compound; case; method; remark; result
free-standing GeO2(110) thin film (rutile, P42/mnm, 4 cation layers); 2×1 slab model with a 36 Å² cross section, 4 HF added to each of its two faces; r²SCAN+rVV10; "not checked against measurements; some molecules are loosely bound and turn easily; sensitive to the arrangement of H"; "magnitude of the difference between its faces' vacuum levels 0.01 eV; change in ionisation energy from the bare film (from the bulk band edge, mean of both faces) -0.05 eV"
unsupported (100) nanosheet of 6 cation layers taken from the Pbcn polymorph of TiO2 (isostructural with α-PbO2); Miller indices referred to a 4.5 × 5.5 × 4.9 Å cell, 3 H2O adsorbed per 27 Å² surface cell on each side; r²SCAN on r²SCAN+rVV10 geometries; "not checked against measurements; some molecules are loosely bound and turn easily; sensitive to the arrangement of H"; magnitude of the difference between its faces' vacuum levels 0.02 eV
unsupported (100) nanosheet comprising 6 cationic layers of orthorhombic Pbcn-ZrO2; Miller indices referred to a 5.0 × 5.6 × 5.2 Å cell, clean surface; HSE06 on r²SCAN+rVV10 geometries; "not checked against measurements; the Pbcn crystal isn't quite a minimum; it may have no barrier to the lower form; only metastable"; magnitude of the difference between its faces' vacuum levels 0.03 eV
a free-standing (111) film of 5 cation layers cut from monoclinic (P21/c) Hf0.5Zr0.5O2; Hf and Zr in alternate planes, with 3 NH3 taken up on each face per 49 Å² cell; LDA on r²SCAN+rVV10 geometries; "not checked against measurements; sensitive to the arrangement of H"; magnitude of the difference between its faces' vacuum levels 0.00 eV
unsupported (010) nanosheet comprising 6 cationic layers of orthorhombic Pbcn-HfO2; Miller indices referred to a 4.9 × 5.7 × 5.2 Å cell, 2 H2O adsorbed per 25 Å² surface cell on each side; r²SCAN on r²SCAN+rVV10 geometries; "not checked against measurements; it may have no barrier to the lower form; sensitive to the arrangement of H; only metastable"; magnitude of the difference between its faces' vacuum levels 0.03 eV
(010)-oriented freestanding β-Ga2O3 (C2/m) film 10 cation layers thick; Miller indices referred to a 12.2 × 3.0 × 5.8 Å cell, 3 NH3 adsorbed per 69 Å² surface cell on each side; r²SCAN on r²SCAN+rVV10 geometries; "not checked against measurements; sensitive to the arrangement of H"; magnitude of the difference between its faces' vacuum levels 0.00 eV
self-supporting (110) sphalerite-type ZnO film (F-43m) containing 10 cation layers; Miller indices referred to a 4.5 × 4.5 × 4.5 Å cell, 2×2 surface cell, 6 H2O adsorbed per 58 Å² cell on each surface; r²SCAN on r²SCAN+rVV10 geometries; "not checked against measurements; sensitive to the arrangement of H"; magnitude of the difference between its faces' vacuum levels 0.01 eV